Computed values

crystal  symmetry  case  theory  remark  result
polar orthorhombic (Pca21) ZrO2 with La on 3.12% of the cation sites, Ga on 3.12% of the cation sites and compensating vacancies on 1.56% of the O sites  -  stress-free, one quasi-random Zr30LaGaO63 cell  r2SCAN+rVV10  -  tr(ε^S)/3 (static, relative) 25.3; static dielectric tensor component ε11 at fixed strain, with 1 along the long axis a 22.3; κ along b (static, fixed strain) 26.0; εcc(0) at fixed strain, c being the polar axis 27.7
the gas-phase ion-pair formation e⁻ + V(NH2)3 → V(NH2)2⁺ + NH2⁻ + e⁻  -  -  r2SCAN-D4//ωB97X-D3(BJ)  not checked against measurements  thermochemical reaction threshold ΔE(0 K) 9.61 eV
Al/Nb co-doped tetragonal HfO2 (P42/nmc) with 6.25% Al and 6.25% Nb on the cation sites  -  relaxed lattice parameters and positions (zero stress), one Hf28Al2Nb2O64 SQS, no configurational averaging  r2SCAN+rVV10  the tetragonal cell is distorted, and is tetragonal only on average; the cell is held, and may deform if free  mean BEC of Al 3.25 e; mean BEC of Hf 5.17 e; mean BEC of Nb 6.05 e; mean BEC of O -2.55 e
Mo(110) with a terrace I coverage of 0.9 nm⁻²  -  etch step *Mo + *I → MoI(g) (the Mo is an adatom, and takes I from the terrace), periodic surface cell, 1.12 nm² in area  r2SCAN+rVV10  the open-shell product is less sure  ZPE correction to the reaction energy with products fully separated -0.04 eV
an N dangling bond (backed by two Si) near the interface of Si3N4 on Si(001)  -  3.1 Å into the amorphous Si3N4 from interface 1, total charge 0, reaction: N• + H2 → N-H + H  r2SCAN+rVV10 + transition-state theory with a kT/h prefactor  one path at one site in one model; the products have a lower arrangement; not checked against measurements  log10 of the backward rate constant in s⁻¹, including ZPE correction, at 125 °C 7.4; log10 of the backward rate constant in s⁻¹, including ZPE correction, at 400 °C 9.9
gaseous Sn(vinyl)3  -  name: trivinyltin  B2GP-PLYP-D3(BJ)//ωB97X-D3(BJ)  not checked against measurements  IE_v 7.09 eV; first adiabatic ionization energy 6.14 eV; vertical electron affinity (VEA) 1.29 eV; adiabatic electron affinity 1.96 eV; vertical electron detachment energy of the anion 2.52 eV
bare monoclinic HfO2(-111)  -  surface Hf atom (bonded to 7 O; 1.4 Å below the surface's top heavy atom; one of 3 alike)  r2SCAN ΔSCF on r2SCAN+rVV10 geometries  its lab check passed, but had no case like this; its calibration, in a metal, may not carry over; less sure for a transition metal in a compound  vacuum-referenced Hf 4f7/2 core-level binding energy calibrated against one experimental peak 21.33 eV
rhombohedral InGaZnO4 (R3m) with Sb substituting for 11.1% of the Zn (1.4×10²¹ dopants per cm³)  -  ordered uncharged dopants in a crystal with separate gallium and zinc layers, r2SCAN-optimized lattice of the undoped material, spin-orbit effects ignored  LAK on r2SCAN geometries  not checked against measurements  calculated mean in-gap impurity-band position ⟨EIB⟩ − E_VBM 1.43 eV; calculated low-energy edge of the impurity band in the forbidden gap, measured from the VB top 1.06 eV; calculated upper edge of the in-gap impurity band relative to the VBM 1.51 eV; filling fraction of the dopant-induced band in the gap 100 %; dopant (Sb) contribution to the in-gap defect band 30 %; contribution of the atoms neighboring Sb to the in-gap impurity band 48 %
tantalum impurity at the Σ5 (210)[001] symmetric tilt boundary in fcc rhodium  -  GB solute coverage = 1.24 atoms nm⁻²  RPBE  the same calculation in r2SCAN missed its lab check  E_seg at the most stable site (reference: most stable site in bulk Rh, negative = bound) -0.09 eV
α-aluminum(III) oxide  -  Zr-for-Al substitution (ZrAl), charge -1, spin 1, about C3 symmetry, nucleus: Zr with 6 O at 2.12 to 2.23 Å, part of the defect and with the most spin  PBEsol on HSE06 geometries  hardly checked against measurements for such a metal; the orbital term is left out, and may be large; the isotropic part lacks core polarization  b(⁹¹Zr) (axial hf coupling, A∥ = a + 2b) 9.43 MHz
reaction Ni(iPr-amd)* + H* → Ni* + HiPr-amd* on Si-terminated NiSi2(111)  -  HiPr-amd: N,N'-diisopropylacetamidine, iPr-amd: N,N'-diisopropylacetamidinate  harmonic transition-state theory on RPBE//rev-vdW-DF2  a much lower path may exist  log10 of the forward reaction rate per site in s⁻¹ at unit coverages and 200 °C -4.7; log10 of the forward reaction rate per site in s⁻¹ at unit coverages and 300 °C -1.6; log10 of the forward reaction rate per site in s⁻¹ at unit coverages and 400 °C 0.6; log10 kb (s⁻¹ per site, unit coverages) at 300 °C 4.2
amorphous Ga-Zn oxide (Ga:Zn = 1:2)  -  Zn atom (neighbours O at 1.89, 1.95, 1.97 and 2.08 Å; nearest metal Ga at 3.04 Å; 4.85 Å from the defect) at an O vacancy (charge +1; the missing O was bonded to 2 Ga and 2 Zn; nearest metals Ga at 1.7 Å, Zn at 2.4 Å, Zn at 2.7 Å, Ga at 2.9 Å and Zn at 3.3 Å)  DFT-r2SCAN  a learned potential made the glass; it may ionize in a larger cell; this form is never the stable one in HSE06  s-projected atomic spin population (PAW sphere) 0.003 electrons; spin-up minus spin-down p occupancy of the atom's PAW sphere 0.002 electrons; d component of the site-projected spin magnetisation (PAW sphere) 0.002 electrons
reaction CF3CF=CHF(g) + e⁻ → CF3CCHF⁻(g) + F(g)  -  parent molecule: (Z)-1,2,3,3,3-pentafluoropropene  CCSD(T)//ωB97X-D3(BJ)  not checked against measurements  thermochemical reaction threshold ΔE(0 K) 2.52 eV
F⁻-induced Si–O bond scission of Si(OH)2F-OH in water  -  3 additional explicit waters, etchant concentration 1 mol/L, associative mechanism, alternative to the lowest-energy path located  LC-ωPBE-D3(BJ)/SMD//B3LYP-D4  this method missed its lab check  Gibbs energy of activation at 25 °C taken as the largest increase from the reactants or any preceding minimum 84.1 kJ mol⁻¹
gaseous Si(nBu)F3  -  name: butyltrifluorosilane  B2GP-PLYP-D3(BJ)//ωB97X-D3(BJ)  the ion is at best metastable; a dipole-bound anion wouldn't show in this basis  adiabatic electron affinity -1.00 eV
isolated neutral He–Lu atom pair  -  projectile: He, target: Lu at rest, energy: lab frame, scattering: classical, potential: repulsive part, state: lowest found  scalar-relativistic r2SCAN  not checked against measurements  nuclear stopping cross-section εn at an incident energy of 102 eV 7.68 eV Å²; nuclear stopping cross-section εn at an incident energy of 307 eV 11.8 eV Å²; nuclear stopping cross-section εn at an incident energy of 1023 eV 16.9 eV Å²; nuclear stopping cross-section εn at an incident energy of 3069 eV 20.5 eV Å²
low-k organosilicate glass (SiCOH) with a 1:1 CH3:Si ratio (Si22C22O33H66 supercell)  -  reaction Si-O + HF → Si-F + H-O of one molecule with one Si-O bond, pre-reactive complex, one typical scissile bond (1.63 Å), attack at Si bearing 3 O and 1 C, leaving-group O attached to 2 Si, angle at O of 133°  r2SCAN+rVV10  the glass is a bond-switching model  Bader charge on the attacked Si atom 3.14 e; leaving O Bader charge -1.63 e; AIM charge on the fluorine atom from the reactant molecule -0.80 e; QTAIM charge of the transferred H atom 0.76 e
electron-induced dipolar dissociation of gaseous CFI2 into I⁻ and CFI⁺  -  -  B2GP-PLYP-D3(BJ)//ωB97X-D3(BJ)  not checked against measurements  thermochemical reaction threshold ΔE(0 K) 7.79 eV
interstitial O in amorphous InGaZnO4 (cooled at 270 K/ps)  -  charge -2, as an oxide ion, with O bonded to Ga at 1.84 Å, Ga at 1.94 Å, Ga at 2.04 Å, In at 2.60 Å  DFT-r2SCAN  a learned potential made the glass  highest harmonic frequency from a partial Hessian of the defect atoms only 658 cm⁻¹; Bader charge q_Bader of that O -1.34 e
gaseous Mo(CO)3(PH3)  -  name: tricarbonyl(phosphine)molybdenum  r2SCAN-D4//ωB97X-D3(BJ)  not checked against measurements  IE_v 7.90 eV; first adiabatic ionization energy 7.67 eV; vertical electron affinity (VEA) 1.15 eV; adiabatic electron affinity 1.35 eV; vertical electron detachment energy of the anion 1.38 eV
the gas-phase dissociative ionization e⁻ + GeCl2(C2H4) → GeCl2 + C2H4⁺ + 2 e⁻  -  -  r2SCAN-D4//ωB97X-D3(BJ)  not checked against measurements  thermochemical reaction threshold ΔE(0 K) 10.46 eV
gallium monoarsenide  F-43m  arsenic recoil atom, E_recoil = 14.3 eV, single run, T = 0 K, N = 144 atoms, CN = 4 (Ga), PKA direction [0.75 0.4 1], 54° off the PKA→Ga bond vector, impact parameter b = 1.3 Å to As 3.8 Å ahead  r2SCAN molecular dynamics  -  recoil atom displacement after 6.74 fs 0.41 Å; recoil atom displacement after 8.64 fs 0.52 Å; recoil atom displacement after 12.54 fs 0.74 Å; recoil atom displacement after 18.65 fs 1.07 Å; recoil atom displacement after 27.3 fs 1.52 Å; recoil atom displacement after 41.61 fs 2.17 Å
the reaction Ni(dmap)2* + H* → Ni(dmap)* + Hdmap* on Al/Ni-terminated NiAl(110)  -  Hdmap: 1-dimethylamino-2-propanol, dmap: 1-dimethylamino-2-propoxide  harmonic transition-state theory on optB88-vdW//rev-vdW-DF2  the same calculation in rev-vdW-DF2 missed its lab check on barriers; a lower path, on which other bonds change too, may exist; only an estimate, as no saddle converged  log10 of the forward reaction rate per site in s⁻¹ at unit coverages and 200 °C 8.5; log10 of the forward reaction rate per site in s⁻¹ at unit coverages and 300 °C 9.4; log10 of the forward reaction rate per site in s⁻¹ at unit coverages and 400 °C 10.1; log10 kb (s⁻¹ per site, unit coverages) at 300 °C 5.0
bare (100)-oriented Si surface reconstructed into a p(2×2) pattern of tilted dimers  -  reaction SiH3Cl → SiH3* + Cl*, 1.18 nm² of surface per supercell  rev-vdW-DF2//r2SCAN+rVV10  not checked against measurements  E(adsorbed products) − E(separated reactants) -2.15 eV